{"compound": "clean Si(111)-2×2 with adatoms", "system": "band of the Si-Si stretch of SiH2 bonded to C and Si (mixed with the motion of the slab's own bonds; one mode per cell) at the reacting site after the step SiH3CH3(g) → SiH2CH3* + H* (at an adatom and the nearest rest atom (bare Si and bare Si)), 1.5 nm² cell", "method": "GGA-PBEsol", "remark": "the product may have lower forms", "mean length of the stretching bonds [Å]": 2.354}
{"compound": "fluorinated monoclinic ZrO2(-111) surface at a F coverage of 18.0 nm⁻²", "system": "reaction Zr* + 4 F* + 3 H2(g) → Zr vacancy + ZrH3F(g) + 3 HF(g) at a top Zr atom (originally bonded to already come out onto the surface, 6.4 Å from its site, and has 6 F), reconstructed surface, 1.33 nm² cell", "method": "rev-vdW-DF2//r2SCAN+rVV10", "remark": "r2SCAN+rVV10 missed its lab check on which materials etch; the surface has many rebuilt forms, and lower ones may exist; the surface is metastable, as it has a lower form", "overall reaction energy per atom removed [eV]": 9.01}
{"compound": "near-interface C dangling bond with three Si neighbours in SiO2 on the polar 4H-SiC surfaces", "system": "0.8 Å into the 4H-SiC from interface 2, the C face, (000-1), of 4H-SiC against SiO2, total charge +1, reaction: C-H + H in a bond of the channel → bare C + H2", "method": "HSE", "remark": "one path at one site in one model; an end point may not be fully relaxed; the path dips below its start; this method missed its lab check", "energy of the initial state relative to the neutral dangling bond alone, H2 in the gas and a hole at the valence edge of 4H-SiC [eV]": -1.55}
{"compound": "amorphous In-Zn mixed oxide with a molar In-to-Zn ratio of 1:2", "system": "O atom (neighbours Zn at 1.94 Å (which has 4 O), Zn at 1.97 Å (3 O), Zn at 2.07 Å (4 O), Zn at 2.17 Å (5 O); 2.73 Å from the defect) at an O vacancy (charge +2; the missing O was bonded to 1 In and 3 Zn; nearest metals Zn at 2.0 Å, Zn at 2.2 Å, In at 2.4 Å, Zn at 2.7 Å and Zn at 3.3 Å)", "method": "r²SCAN", "remark": "such values missed their lab check; a learned potential made the glass; includes a lasting rearrangement of the glass; the sign means little, as η is near 1", "quadrupole coupling C_Q of ¹⁷O [MHz]": -2.52, "field-gradient asymmetry η": 0.88}
{"compound": "free-standing (101) slab of tetragonal (P42/nmc) ZrO2 with 3 cation layers", "system": "top and bottom surfaces each with 4 H2O added per 45 Å², Miller indices of the 3.6 × 3.6 × 5.2 Å cell", "method": "r2SCAN+rVV10", "remark": "the same calculation in HSE06 missed its lab check; sensitive to the arrangement of H; the k-mesh can miss a band edge", "ionisation energy (from the bulk band edge, mean of both faces) [eV]": 5.92}
{"compound": "post-reactive complex for MoOF4 + Si(OSiH3)3 → MoOF3 + SiF(OSiH3)3 (gas phase)", "system": "doublet; second reactant: a molecular model of an E′ centre, which is a threefold Si with an unpaired electron; surface modeled: silica", "method": "PBE0-D3(BJ)//ωB97X-D3(BJ)", "remark": "not checked against measurements", "enthalpy at 298 K relative to the separated reactants [kJ/mol]": -334.0}
{"compound": "the gas-phase dissociation FeCl2(CO)3⁺ → FeCl(CO)3 + Cl⁺", "method": "ωB97M-V//ωB97X-D3(BJ)", "remark": "not checked against measurements; far from the other functionals; a ground state's spin is unsure", "dissociation energy at 0 K [eV]": 7.26}
{"compound": "monoclinic HfO2", "space_group": "P21/c", "system": "P on O's site, charge -1, at a 3-fold site of O, C1 symmetry, atom: the defect's P, with 4 Hf and 7 O as neighbours", "method": "HSE06 at r2SCAN's lattice", "single-atom (Einstein) wavenumber (stiffest axis, with all other atoms held) [cm-1]": 525}
{"compound": "heavily Ge-doped ZnO (P6₃mc) at a doping level of 8.8×10²⁰ cm⁻³ (2.08% of Zn replaced)", "system": "neutral dopants arranged periodically, fixed undoped r2SCAN cell, without spin-orbit interaction", "method": "HSE06 on r2SCAN geometries", "remark": "not checked against measurements; the Fermi level is uncertain", "Fermi level above the conduction band edge [eV]": 1.512}
{"compound": "clean TiN (100) facet", "system": "tricarbonyl(trimethylenemethane)ruthenium adsorbed on a full inhibitor layer of trichloro(propyl)silane (bound by Si(nPr)Cl3 → SiC3H7Cl2* + Cl*; 1.7 per nm²), less one molecule per cell,, in-plane cell area 1.78 nm², pressure of the gas 10 Pa", "method": "transition-state theory on rev-vdW-DF2//r2SCAN+rVV10", "remark": "not checked against measurements; its electronic state is in doubt; with estimated vibrations", "log10 of the equilibrium fractional coverage by the intact molecule, ignoring reactions (250 °C)": -5.5}
{"compound": "two-atom system of uncharged Mg and Cs in free space", "system": "pair energy minus the sum of the isolated-atom energies, lowest state found", "method": "scalar-relativistic CCSD(T)", "remark": "not checked against measurements", "interaction energy (1.1 Å apart) [eV]": 88.93, "interaction energy (1.2 Å apart) [eV]": 64.64, "interaction energy (1.3 Å apart) [eV]": 47.64, "interaction energy (1.4 Å apart) [eV]": 35.22, "interaction energy (1.5 Å apart) [eV]": 26.04, "interaction energy (1.6 Å apart) [eV]": 19.32}
{"compound": "low-density amorphous InGaZnO4 (5.24 g/cm³)", "system": "O atom (bonded to 2 In and 2 Zn; 3.61 Å from the defect) at an O vacancy holding two H (charge +2; as one H on metal and a hydroxyl; the missing O was bonded to 2 Ga and 2 Zn; nearest metals Ga at 1.8 Å, Ga at 1.9 Å, Zn at 2.6 Å, Zn at 3.4 Å and Zn at 3.6 Å)", "method": "r²SCAN", "remark": "such values missed their lab check; a learned potential made the glass; includes a lasting rearrangement of the glass", "quadrupole coupling C_Q of ¹⁷O [MHz]": -2.98, "field-gradient asymmetry η": 0.83}
{"compound": "gas-phase dissociative electron attachment e⁻ + GeH3(SiMe3) → GeH2(SiMe3)⁻ + H", "method": "PBE0-D3(BJ)//ωB97X-D3(BJ)", "remark": "not checked against measurements", "thermochemical threshold energy at 0 K [eV]": 1.69}
{"compound": "the gas-phase dissociative ionization e⁻ + NEt2 → NEt + C2H5⁺ + 2 e⁻", "system": "parent molecule: diethylaminyl radical", "method": "CCSD(T)//ωB97X-D3(BJ)", "remark": "not checked against measurements", "thermochemical threshold energy at 0 K [eV]": 11.21}
{"compound": "SiTi", "space_group": "Pnma, orthorhombic", "system": "one H atom captured by the Ti monovacancy, H coordinated by 3 Ti and 4 Si, vacancy formation energy included, H referenced to H2 gas and removed Ti to elemental Ti", "method": "RPBE on rescaled r2SCAN geometries", "remark": "not checked against measurements", "solution energy (without zero-point energy) [eV]": 3.22, "solution energy (with zero-point energy from r2SCAN) [eV]": 3.24}
{"compound": "gaseous ScCl2I", "method": "ωB97X-D3(BJ)", "dipole moment [D]": 0.21}
{"compound": "aqueous conversion of [Bi(NO3)(H2O)7]²⁺ (square antiprismatic, singlet, ligand bound by 1 O) to [Bi(NO3)(H2O)6]²⁺ (dodecahedral, singlet, ligand bound by 2 O)", "system": "balanced by liquid water; ligand, in any protonation state: nitrate", "method": "ωB97M-V/SMD//B3LYP-D4 with no outer waters", "remark": "not checked against measurements", "standard Gibbs energy change at 25 °C [kJ/mol]": -5.1}
{"compound": "bare α-Al2O3(0001)", "system": "ordered monolayer of the phosphonic acid C11H25O4P (R-PO(OH)2 → RPO3H* + H*, R = 11-hydroxyundecyl, H* on a surface anion), 5.11 molecules per nm², 1 per cell", "method": "rev-vdW-DF2", "remark": "this kind of calculation missed its lab check; protons moved, so the layer isn't quite the equation's product; includes a rearrangement of the surface", "monolayer thickness (from the uncoated surface's top atom to the molecules', not counting H) [Å]": 15.7}
{"compound": "adsorbate-free Rh(111)", "system": "surface Rh atom (bonded to 9 Rh, and to Cl of the adsorbate; level with the adsorbate-free surface's top heavy atom; one of 3 alike) beside reacted SiMe3Cl (split into C2H6Si (on Rh), CH3 (on Rh) and Cl (on Rh)), adsorbed at an areal density of 1.01/nm²", "method": "r2SCAN ΔSCF on r2SCAN+rVV10 geometries", "remark": "its lab check passed, but had no case like this; other products may be lower", "core-level Rh 3d5/2 binding energy (from the Fermi level, calibrated to one measured line) [eV]": 306.86, "core-level Rh 3d5/2 binding-energy shift (relative to the substrate's own line) [eV]": -0.36, "initial-state part of the Rh 3d5/2 shift (relative to the substrate's own line) [eV]": -0.41, "final-state (screening) part of the Rh 3d5/2 shift (relative to the substrate's own line) [eV]": 0.05}
{"compound": "SnO2 (P42/mnm) doped on the Sn site at an atomic ratio Si/(Si+Sn) of 6.25% (1.7×10²¹ cm⁻³)", "system": "neutral dopants arranged periodically, fixed undoped r2SCAN cell, without spin-orbit interaction", "method": "r²SCAN", "remark": "not checked against measurements", "number of free carriers per dopant in the host's bands": 0.00}
{"compound": "cubic Y2O3", "space_group": "Ia-3", "system": "Zn on Y's site, charge -1, on the Y site with 6 O at 2.28 Å", "method": "r²SCAN", "Bader charge of O (mean over 3 atoms 2.2 Å from the defect's centre) [e]": -1.43, "Bader charge of O (mean over 3 atoms 2.3 Å from the defect's centre) [e]": -1.43, "Bader charge of Y (mean over 6 atoms 3.4 Å from the defect's centre) [e]": 2.20, "Bader charge of Y (mean over 3 atoms 4.0 Å from the defect's centre) [e]": 2.20}
{"compound": "first Si-N hydrolysis intermediate (silicon nitride cluster model Si(NHSiH3)2(OH)-NHSiH3, NH3-assisted, aqueous)", "system": "3 further explicit waters, etchant at 1 mol/L, associative path; at this point: adduct", "method": "B3LYP-D4/C-PCM", "Si-N distance (bond to the leaving group) [Å]": 1.743}
{"compound": "Al(C2H5)3I adsorbed on Al-terminated θ-CuAl2(001)", "method": "rev-vdW-DF2", "net Bader charge on the adsorbate [e]": -0.84, "work function change on adsorption (one adsorbate per 1.46 nm²) [eV]": 0.25, "highest harmonic wavenumber of the adsorbate [cm-1]": 2991}
{"compound": "[HfF4(H2O)2] dissolved in water", "system": "octahedral, S = 0", "method": "B3LYP-D4/C-PCM with 12 explicit outer waters", "mean bond length from Hf to F [Å]": 1.998, "mean bond length from Hf to water [Å]": 2.224, "number of hydrogen bonds donated to the outer waters": 4, "number of hydrogen bonds accepted from the outer waters": 3}